crystal  space group  system  theory  remark  result
180° domain wall on the (11-20) plane in wurtzite ZnO  -  armchair IDB, ε_11 = ε_22 = +3% (3 = polar axis)  r2SCAN+rVV10  not checked against measurements; small changes of the gap are unreliable  theoretical bandgap (of a single domain, on the supercell's k-mesh) 1.24 eV; theoretical bandgap (with the walls, on the supercell's k-mesh) 1.23 eV; upward shift of the valence band top from its single-domain position 0.02 eV; conduction band minimum relative to that of a single domain 0.01 eV
gaseous pyrazole  -  -  binary-encounter-Bethe (BEB) theory on Hartree-Fock orbitals with an ωB97M-V threshold  -  σ_max (total electron-impact ionization) 9.79 Å²
C3H4N2 (solvent: water)  -  singlet, protonated at ring N; ligand, in any protonation state: pyrazole  B3LYP-D4/C-PCM with no outer waters  -  highest harmonic frequency 3608 cm^-1
unsupported 5-cation-layer HfO2 (111) slab cleaved from the centrosymmetric orthorhombic Pbcn phase  -  hkl in the 4.9 × 5.7 × 5.2 Å cell setting, 4 H2O/48 Å² adsorbed on each face  one-shot HSE06 on r2SCAN+rVV10 orbitals and geometries  not checked against measurements  total energy referenced to the bulk monoclinic (P21/c) crystal and isolated H2O molecules at T = 0 K -6.0 meV per cation; energy of the parent bulk crystal relative to the bulk monoclinic (P21/c) phase 65.4 meV per cation
clean (0001) facet of Ru  -  reaction Ru(EtCp)2 → C14H17Ru* + H* (by C-H scission; Ru(EtCp)2 = bis(ethylcyclopentadienyl)ruthenium) at a full inhibitor layer of 3-hexyne (bound by hexyne → C6H9* + ½ H2; 3.2 per nm²), less one molecule per cell,, surface cell area 1.57 nm²  r2SCAN+rVV10  not checked against measurements  E_TS relative to the separated reactants 0.17 eV; transition-state energy relative to the adsorbed state 0.94 eV; ΔE_TS = E_TS(with inhibitor) − E_TS(without inhibitor), best site on each surface 2.47 eV; reaction energy from the separated reactants to the adsorbed products -0.44 eV
reaction Mo((CH3)3CN)2(N(CH3)2)2* → Mo(CH3C(CH2)(CH3)N)((CH3)3CN)(N(CH3)2)2* + H* on Mo/N-terminated β-Mo2N(001)  -  -  harmonic transition-state theory on optB88-vdW//rev-vdW-DF2  the same calculation in rev-vdW-DF2 missed its lab check on barriers; the program warned about an electronic state  lg(k_fwd/s⁻¹) at 200 °C 4.8; lg(k_fwd/s⁻¹) at 300 °C 6.0; lg(k_fwd/s⁻¹) at 400 °C 6.9; lg(k_rev/s⁻¹) at 300 °C, site-normalised, unit coverages 3.8; log10 of the reactive sticking coefficient at 300 °C 0.0
a-Si3N4 slab terminated by NH2 (4.3 nm⁻²) and NH (4.3 nm⁻²)  -  reaction C2H3O2* + H* → AcOH at a full inhibitor layer of acetic acid (bound by AcOH + NH2* → C2H3O2* + NH3; 4.3 per nm²), surface cell area 1.16 nm²  ωB97M-V//r2SCAN+rVV10  r2SCAN+rVV10 missed its lab check on layers' densities and losses; its edge-sharing tetrahedra may be unusually reactive; one patch of a glass that a learned potential made; the slab has a lower form  ΔE_r (products adsorbed on the surface) 2.05 eV; energy change of reaction, with the gaseous product released from the surface 4.24 eV; energy of desorption of the volatile product 2.19 eV
the reaction CH2NH* → CH2N* + H* on Al-terminated RuAl(100)  -  -  harmonic transition-state theory on r2SCAN+rVV10//rev-vdW-DF2  the same calculation in rev-vdW-DF2 missed its lab check on barriers  lg(k_fwd/s⁻¹) at 200 °C -3.6; lg(k_fwd/s⁻¹) at 300 °C -0.6; lg(k_fwd/s⁻¹) at 400 °C 1.5; lg(k_rev/s⁻¹) at 300 °C, site-normalised, unit coverages 1.2; log10 of the reactive sticking coefficient at 300 °C -3.8
a-In–Ga–Zn–O with cation ratio In:Ga:Zn = 1:1:2  -  O atom (bonded to 1 In and 3 Zn; 2.65 Å from the defect) at interstitial H (charge -1; as a hydroxyl; nearest metals Zn at 2.3 Å, Zn at 2.4 Å, In at 2.5 Å, Zn at 2.8 Å and Zn at 3.1 Å)  r²SCAN  such values missed their lab check; a learned potential made the glass; metals trap two of the electrons, and in HSE06 such forms are almost never as stable as charge +1  ¹⁷O quadrupolar coupling constant C_Q -2.42 MHz; asymmetry η_Q of the quadrupole coupling tensor 0.20
Mo(110), with half a layer of O in threefold hollows (2×1)  -  C atom (bonded to 3 H and Si; one of 3 alike) of intact adsorbed SiHMe3, coverage 0.89 per nm²  r2SCAN ΔSCF on r2SCAN+rVV10 geometries  its lab check passed, but had no case like this; at best metastable, as a reacted form is lower; the hole is probably overscreened in this small cell  C 1s BE (vs. E_F, one-point calibration to experiment) 284.23 eV
the reaction MoO* → Mo* + O* on Si-terminated tetragonal MoSi2(112)  -  -  RPBE//rev-vdW-DF2  the saddle has no imaginary mode on a rigid slab; a much lower path may exist  activation barrier relative to the adsorbed reactant 1.39 eV
low quartz (silicon dioxide)  -  interstitial nitrogen (N_{i}), total magnetic moment 1 μB for q = 0 and 0 μB for q = -1  HSE06  such values missed their lab check  energy released on relaxing charge state 0 from the equilibrium geometry of charge state -1 to its own 2.50 eV; HR factor, q = 0, starting at the q = -1 geometry 95; effective harmonic phonon energy of the q = 0 potential energy curve in the 0/-1 configuration coordinate diagram 24 meV; energy released on relaxing charge state -1 from the equilibrium geometry of charge state 0 to its own 2.06 eV; HR factor, q = -1, starting at the q = 0 geometry 54; effective harmonic phonon energy of the q = -1 potential energy curve in the 0/-1 configuration coordinate diagram 34 meV
a-In-Zn-O (cation ratio In:Zn = 1:3)  -  Zn atom (bonded to 4 O; 3.85 Å from the defect) at an O vacancy (charge +2; the missing O was bonded to 1 In and 3 Zn; nearest metals Zn at 2.0 Å, Zn at 2.3 Å, In at 2.6 Å, Zn at 2.7 Å and Zn at 3.3 Å)  r²SCAN  not checked against measurements; a learned potential made the glass; without the cell's charged background, about 0.2 eV higher per unit of positive charge; with the core hole its sign may differ  initial-state Zn 1s core-level binding energy shift relative to the Zn average in the defect-free film -0.12 eV; change in the atom's initial-state Zn 1s binding energy on introducing the defect 0.03 eV
polar orthorhombic (Pca21) Hf0.5Zr0.5O2 with Ce on 12.5% of the cation sites  -  (001) film at 0% biaxial strain, one quasi-random Hf14Zr14Ce4O64 cell  LDA  not checked against measurements  a 5.230 Å; b-axis lattice constant 5.050 Å; cell parameter c 5.076 Å
regular O site near the interface between amorphous In3GaZn2O8 and amorphous Al2O3 on top of it  -  3.2 Å into the amorphous Al2O3 from interface 2, total charge +1, reaction: O-H → H on another O, sought towards the channel's middle  r²SCAN  one path at one site in one model; the bonds that change differ from those named; the products have a lower arrangement; not checked against measurements  activation energy for the reverse reaction, E_a,r 0.94 eV; E_FS − E_IS 0.06 eV
a-In–Ga–Zn–O with cation ratio In:Ga:Zn = 3:1:2  -  O atom (bonded to 1 Ga and 2 Zn; to 1 In, 1 Ga and 1 Zn without the defect; 3.96 Å from the defect) at an O vacancy (charge +2; the missing O was bonded to 1 In, 1 Ga and 2 Zn; nearest metals Ga at 1.9 Å, In at 2.4 Å, Zn at 2.4 Å, Zn at 2.9 Å and Zn at 3.0 Å)  r²SCAN  not checked against measurements; a learned potential made the glass; includes a lasting rearrangement of the glass; without the cell's charged background, about 0.2 eV higher per unit of positive charge; with the core hole its sign may differ  initial-state O 1s core-level binding energy shift relative to the O average in the defect-free film -0.53 eV; change in the atom's initial-state O 1s binding energy on introducing the defect -0.36 eV
a-In-Ga-O (cation ratio In:Ga = 3:1)  -  O atom (neighbours In at 1.99 Å (which has 5 O), In at 2.06 Å (5 O), In at 2.17 Å (6 O)), defect-free, melt-quenched sample 4, broadened by 1 eV, energy scale aligned to the experimental peak of ZnO  r2SCAN with a full core hole  such values missed their lab check; a learned potential made the glass  onset energy of the oxygen K-edge NEXAFS spectrum at the 0.25 Mb level 531.00 eV; O K-edge XAS centroid (528–548 eV) 538.36 eV; oxygen K-edge absorption peak energy (1st of 2 peaks) 533.2 eV; hν at the 2nd of 2 O K-edge absorption maxima 538.7 eV
gaseous WF5(OSiMe3)⁺  -  doublet, cation of: pentafluoro(trimethylsiloxo)tungsten  ωB97X-D3(BJ)  -  zero-point vibrational energy 3.426 eV
Zn-O bond cleavage in Zn(OH)(H2O)2-OSn(OH)3 (a cluster model for In, Ga, Zn or Sn oxides such as IGZO or ITO) by aqueous HF  -  3 added explicit waters, c(etchant) = 1 mol/L, via initial addition of the new group to the metal  B3LYP-D4/C-PCM  this method missed its lab check; the metal has fewer neighbors than in many solids, so may react far more easily than its film; the metal may hold too few waters; ωB97M-V's barriers on metals are below measured ones; forms with a further bridge, which can be much lower, were left out  rise in G at 25 °C evaluated between the same two points as the ωB97M-V barrier 41.9 kJ/mol
gas-phase dissociative ionization e⁻ + AsH2Ph → AsH2⁺ + Ph + 2 e⁻  -  -  B2GP-PLYP-D3(BJ)//ωB97X-D3(BJ)  not checked against measurements  minimum energy thermochemically required for the reaction at 0 K 12.50 eV
aqueous cleavage of the Si-H bond of Si(OSiH3)(SiH3)(OH)-H (a cluster model of silicon with oxygen) by F⁻  -  extra explicit waters: 3, etchant: 1 M, mechanism: associative  ωB97M-V/C-PCM//B3LYP-D4  this method missed its lab check  G(reactant complex) − G(separated reactants) at 25 °C 21.6 kJ/mol; relative Gibbs energy of TS1 (Si-F formation, 25 °C, separated reactants taken as zero) 29.0 kJ/mol; relative Gibbs energy of the intermediate adduct (25 °C, separated reactants taken as zero) 16.7 kJ/mol; Gibbs energy ΔG of the second TS (silicon–hydrogen bond cleavage and 2 hydrogen transfers) relative to the separate reactants at 25 °C 59.2 kJ/mol; relative Gibbs energy of the post-reaction complex (25 °C, separated reactants as zero) -73.6 kJ/mol
amorphous Al2O3 with 7.2 OH/nm²  -  reaction [C3H7O]* + Mo(CO)6 → [C3H7O]Mo(CO)5* + CO at a full inhibitor layer of isopropanol (bound by iPrOH + OH* → C3H7O* + H2O; 3.6 per nm²), less one molecule per cell,, 1.11 nm² slab cell, gas phase at 10 Pa  transition-state theory on ωB97M-V//r2SCAN+rVV10  not checked against measurements; one patch of a glass that a learned potential made; the slab has a lower form; with estimated vibrations  Arrhenius activation energy at 250 °C, relative to the adsorbed state 1.30 eV; log10 of the rate constant from the adsorbed state in s⁻¹ at 250 °C -0.1; decadic logarithm of the reverse reaction rate constant, k in s⁻¹, at 250 °C 8.6; log10 of the fraction of impinging molecules that react at 250 °C -10.2
(0001)-oriented 4H-SiC with all top-layer Si atoms capped 1:1 by H  -  O atom (in H3O4Ru; bonded to H and Ru, and to Si of the surface; O-Ru 2.25 Å, O-surface Si 1.70 Å) of reacted RuO4 (split into ORu (on C and Si) and 3 × OH (with H from the slab, on Si)), 1.02 nm⁻² coverage  r2SCAN+rVV10  other products may be lower  bond distance R(O–H) 0.96 Å; z − z(top heavy atom of the adsorbate-free surface) 1.6 Å
one In atom on free-standing monolayer 1H-WSe2 with O in place of one Se of the upper face  -  -  HSE06+rVV10 on r2SCAN+rVV10 geometries  not checked against measurements  penetration barrier from above, relative to the landing site 5.52 eV; E_b(bottom→top) through the sheet, referenced to the landing site 5.02 eV
vacancy-compensated Ba-doped Pca2₁ HfO2, Ba on 3.12% of cation sites and vacancies on 1.56% of O sites  -  coherent with the (111) plane of the polar phase at +1% biaxial strain, in its own most stable orientation, one SQS supercell (Hf31BaO63)  r2SCAN+rVV10  not checked against measurements  pseudocubic short-axis length 5.041 Å; b_pc (a_pc ≤ b_pc ≤ c_pc) 5.084 Å; largest of the three pseudocubic cell lengths 5.277 Å
TiN  Fm-3m  Cl trapped at a vacancy of Ti, Cl next to 6 N and 4 Ti, including the vacancy's formation, Cl taken from Cl2 gas, removed Ti referred to the pure element  r2SCAN+rVV10 on rescaled r2SCAN geometries  not checked against measurements  solution energy E_sol excluding zero-point energy 8.80 eV; solution energy with zero-point vibrational energy (ZPVE) evaluated at the r2SCAN level 8.85 eV
aqueous cleavage of the Si-H bond of Si(OSiH3)3-H (a cluster model of silicon's native oxide) by water  -  associative route in pure H₂O, 3 explicit waters in addition to the reactants  DLPNO-CCSD(T)/CBS//B3LYP-D4 plus ωB97M-V/SMD solvation  this method missed its lab check  Gibbs free energy of activation ΔG‡ at 25 °C for the greatest climb from the reactants or any previously reached minimum 124.2 kJ/mol; per-bond log10 TST rate (rate in s⁻¹) in water alone at T = 25 °C -9.0
Ru4BaSb12  Im-3  r2SCAN lattice parameters and atomic positions  PBEsol + Boltzmann transport with a constant relaxation time  the same calculation in r2SCAN missed its lab check on Hall coefficients for a constant mean free path; the mean Hall coefficient's sign depends on the scattering that is assumed  low-field ordinary Hall constant at 295 K (positive if hole-like) -1.00 ×10⁻¹⁰ m³/C
hafnium zirconate (HfZrO4)  Pc  nitrogen replacing oxygen (N_{O}), polar orthorhombic phase, Hf and Zr in alternate (001) planes, charge +3, on the O site with 2 Zr at 2.04 to 2.16 Å and 1 Hf at 2.13 Å, atom: O with 1 N at 1.45 Å, 2 Hf at 2.13 to 2.22 Å and 1 Zr at 2.58 Å, 1.4 Å from the defect  r2SCAN ΔSCF  such values missed their lab check  O 1s BE shift referenced to the same crystallographic site in the pristine host 2.92 eV; O 1s XPS chemical shift vs. the mean of all oxygen sites in the defect-free crystal 2.70 eV; initial-state component of the oxygen 1s XPS chemical shift, referenced to the same crystallographic site in the defect-free host 2.77 eV; final-state contribution to the O 1s core-level shift relative to the same site in the perfect crystal 0.15 eV
individual Mn adatom at the Cu(111) B-step with triangular microfacets  -  -  transition-state theory on PBEsol with r2SCAN+rVV10's prefactor  the same calculation in r2SCAN+rVV10 missed its lab check on barriers; only a scale, as the barrier is under 3 kT  intralayer hop rate per path on the terrace, 25 °C 4.9e+11 s⁻¹; intralayer hop rate per path on the terrace, 100 °C 6.2e+11 s⁻¹; intralayer hop rate per path on the terrace, 250 °C 8.1e+11 s⁻¹; intralayer hop rate per path on the terrace, 400 °C 9.4e+11 s⁻¹
clean Si(100)-p(2×2) buckled-dimer surface after addition of 5.1 H atoms per nm²  -  recoil ejection of SiH from the surface, whole SiH group kicked along the outward surface normal, 3 Si–Si bonds to the surface, group's Si atom 1.39 Å below the topmost atom, 1.18 nm² cell, 0 K  r2SCAN+rVV10 on r2SCAN geometries  the same calculation in r2SCAN missed its lab check on differences between elements' cohesive energies  unrelaxed binding energy of SiH (cost of removal as a neutral unit, all atoms fixed) 7.13 eV
Ge substituting for S in free-standing monolayer 1T-SnS2  -  -  HSE06  such values missed their lab check  (-/2-) level relative to the valence band maximum 2.63 eV; (-/2-) level's depth below the conduction band minimum -0.10 eV; (-1/-2) charge transition level relative to the vacuum level -4.81 eV